First-principles data

1. BiCoZr₃(010) slab (P2₁/m), 7.9 Å film: AM05 work function 3.2 eV
2. Ti₂WSi₂C₅ (R3m), nitrogen at the carbon position (site 3 of 5), 1 in 20: DFT (PBEsol) density of states within about 0.4 eV of the Fermi energy 0.289 states/eV per atom
3. SnAg₂Pd₃ (C2/m), platinum at the palladium position (next to 6 Ag, 4 Pd and 2 Sn), 1 in 18: hybrid DFT (HSE06) density of states within about 0.4 eV of the Fermi energy 0.239 states/eV per atom
4. CoNiAl6 (R3m), (11-20) surface, 6.9 Å film: r²SCAN+rVV10 net spin moment 0.3 μB/atom
5. L12 Al₃Zr (Pm-3m), hafnium at the zirconium position, 1 in 8: SCAN (remark: doubtful: it includes the strain energy of another functional's geometry) substitution energy E_sub 0.4 eV
6. Pb8Sn2S5Se5 (P-1), neutral S-on-Se antisite (site 1 of 3), 40-atom cell: hybrid DFT (HSE06) calculated largest E_g near the Fermi energy 0.418 eV, calculated energy gap between occupied and unoccupied states 0.418 eV
7. ordered MgS₀.₂₅Te₀.₇₅ (Pmm2), arsenic at the sulfur position, 1 in 4: DFT (LDA) net magnetic moment of the simulation cell (spin only) 1 μB, largest single-site spin moment (m_max) 0.672 μB
8. Al₃Ga₃P₅Sb (Cm): DFT (r2SCAN) length of lattice vector a 17.19 angstrom, unit cell dimension b 3.943 angstrom, lattice constant c 7.891 angstrom